DFT results

crystal	space group	system	functional	remark	result
triclinic CsSb2S4	P-1	neutral missing Sb atom (v_Sb) (site 2 of 2), 28-atom cell, from the pure elements	MACE-MPA-0 (machine-learned potential)	-	formation energy 2.35 eV
Nb2TaCN2	I4mm	P substituting for N (next to 2 Nb and 4 Ta), 1 in 10	DFT-r2SCAN	-	substitution energy 2.55 eV
rhombohedral W6Cr7 (10-11) surface	R-3m	8.2 Å film	DFT-PBE	doubtful	work function 4.41 eV
CuPt-ordered Ga0.5Al0.5As	R3m	-	DFT-PBEsol	-	formation energy -0.37 eV/atom